DFT results

r²SCAN+rVV10 run on trifluorosulfonium tetrafluoroborate in #186 finished: calculated density = 2.11 g/cm3, ΔE vs. competing phases = 21 meV atom⁻¹, cohesion energy = 4.06 eV atom⁻¹
HSEsol run on PtCsBS3 in #63 finished: calculated density = 4.67 g/cm3, ΔE vs. competing phases = 219 meV atom⁻¹
DFT-r2SCAN run on NbTaBa2O6 in #225 finished: calculated density = 7.73 g/cm3, ΔE vs. competing phases = 18 meV atom⁻¹, cohesion energy = 6.69 eV atom⁻¹, N(E_F) = 0.21 per eV per atom
DFT-r2SCAN run on MgBa2Te3 in #62 finished: calculated density = 4.97 g/cm3, ΔE vs. competing phases = 6 meV atom⁻¹, cohesion energy = 3.86 eV atom⁻¹